First-principles data

DFT (PBEsol) gives TaAu5 [P4/mmm] a volume of 17.0 A^3/atom.
DFT (PBEsol) predicts that LaLuCr2CSi2 [Cmcm] has a volume of 16.4 A^3/atom.
PET-OMAD-S (machine-learned potential) gives Ir3Rh2 [I4/mmm] a volume of 13.8 A^3/atom.
EAM (force field) gives CuPt7Au [Imm2] a volume of 14.8 A^3/atom.